DFT results

YCr2SiP in I4mm, tetragonal by PBEsol+DMFT (remark: not the ground state) => max. long-lived d moment (PM state) 1.671 μ_B, largest equal-time local magnetic moment of any d shell 2.549 μ_B
CuF3 in P6322, hexagonal, -2% (10-10) biaxial strain by PBEsol+DMFT => max. long-lived d moment (PM state) 1.785 μ_B, largest equal-time local magnetic moment of any d shell 1.835 μ_B
L12 CrPt3 in Pm-3m, +1.5% biaxial strain in the (110) plane by PBEsol+DMFT => max. long-lived d moment (PM state) 3.619 μ_B, largest equal-time local magnetic moment of any d shell 3.842 μ_B
TiZrW2Si2 in I4mm, tetragonal by PBEsol+DMFT => max. long-lived d moment (PM state) 0.136 μ_B, largest equal-time local magnetic moment of any d shell 1.625 μ_B, quasi-particle mass in units of the bare band mass 1.062
Nb3Pd in Pm-3n, cubic by PBEsol+DMFT => max. long-lived d moment (PM state) 0.146 μ_B, largest equal-time local magnetic moment of any d shell 1.755 μ_B, quasi-particle mass in units of the bare band mass 1.150
MoSnSSe3 in P3m1, at 1.5 GPa by PBEsol+DMFT => max. long-lived d moment (PM state) 0.397 μ_B, largest equal-time local magnetic moment of any d shell 1.919 μ_B, quasi-particle mass in units of the bare band mass 1.346
LaRh2Cu4 in I4/mmm, tetragonal by PBEsol+DMFT => max. long-lived d moment (PM state) 0.197 μ_B, largest equal-time local magnetic moment of any d shell 1.198 μ_B, quasi-particle mass in units of the bare band mass 1.208
HfMo3N4 in Pm-3m, cubic by PBEsol+DMFT => max. long-lived d moment (PM state) 0.290 μ_B, largest equal-time local magnetic moment of any d shell 1.711 μ_B, quasi-particle mass in units of the bare band mass 1.276